Simulation summary

| crystal | space group | method | result |
|---|---|---|---|
| antimony(III) oxyfluoride | #72 | DFT-PBE | calculated band gap 2.7 eV |
| iron triantimonide | #167 | DFT-PBE | D_calc 7.55 g/cm3; decomposition energy (negative if stable) 198 meV atom⁻¹; atomization energy per atom 3.07 eV/atom; N(EF) 0.90 per eV per atom |